DFT results

[DFT (r2SCAN)] amorphous InGaZnO4 of low density (5.53 g/cm³), O atom (bonded to 1 Ga and 2 Zn; 3.88 Å from the defect) at an O vacancy (charge +2; the missing O was bonded to 1 In, 1 Ga and 2 Zn; nearest metals Ga at 2.4 Å, In at 2.5 Å, Zn at 2.5 Å, Zn at 2.8 Å and Ga at 3.2 Å) (remark: such values missed their lab check; a learned potential made the glass): C_Q (e²qQ/h) of ¹⁷O = 5.03 MHz, electric-field-gradient (EFG) asymmetry η = 0.45